With r2SCAN, we obtain for Mg3Cd3Se5Te in P3m1 a lattice parameter along the a axis of 4.330 angstrom, a lattice parameter c of 21.09 angstrom, a D_calc of 4.521 g/cm3 and a nearest-neighbor distance averaged over all atoms of 2.617 angstrom.

Calculations on Pd₃Ir in P6₃/mmc, no. 194 with r2SCAN yield a theoretical band gap Eg of 0.00 eV.

With MACE-MPA-0 (machine-learned potential), we obtain for Ca2Ir3Sn in R-3m a lowest optical-branch frequency at the BZ center (negative for an imaginary mode) of 47.74 cm⁻¹.

Calculations on MgNiGaO4 in Imma with MACE-MPA-0 (machine-learned potential) (remark: without LO-TO splitting) yield a highest Γ-point phonon frequency of 635 cm⁻¹.